r2SCAN+rVV10 on r2SCAN geometries run on molybdenum interstitial in amorphous Ge2As3Se5, defect charge 0, ensemble average over cells (remark: not checked against measurements; a learned potential made the glass; charge or spin leaves the guest in some cells; the guest binds to a flaw of the glass in some cells; a lower path may be missing; a saddle is unconfirmed) finished: energy barrier to migrate 10 Å from the most stable site = 2.39 eV